{"compound": "Hg3SSe2", "space_group": "Cmc21", "method": "PET-OMat-S+D3(BJ) (machine-learned potential)", "remark": "without LO-TO splitting", "ω_max(Γ) [1/cm]": 255}
{"compound": "Ag2InGaTe4", "space_group": "I-42m", "method": "GGA-PBEsol", "remark": "without LO-TO splitting", "ω_max(Γ) [1/cm]": 206}
{"compound": "FeCo4", "space_group": "P-3m1", "method": "r²SCAN", "remark": "without LO-TO splitting", "ω_max(Γ) [1/cm]": 324}
{"compound": "RhCo", "space_group": "C2/m", "method": "GGA-PBEsol", "remark": "without LO-TO splitting", "ω_max(Γ) [1/cm]": 261}
{"compound": "TaIr", "space_group": "I4_1/amd", "method": "GGA-PBEsol", "remark": "without LO-TO splitting", "ω_max(Γ) [1/cm]": 213}
{"compound": "TaCoNi2", "space_group": "I-4m2", "method": "EAM (force field)", "remark": "without LO-TO splitting", "ω_max(Γ) [1/cm]": 289}
{"compound": "VCr2Mn3", "space_group": "P4/mmm", "method": "GGA-PBEsol", "remark": "without LO-TO splitting", "ω_max(Γ) [1/cm]": 300}
{"compound": "CaSn2", "space_group": "R-3m", "method": "GGA-PBEsol", "remark": "without LO-TO splitting", "ω_max(Γ) [1/cm]": 188}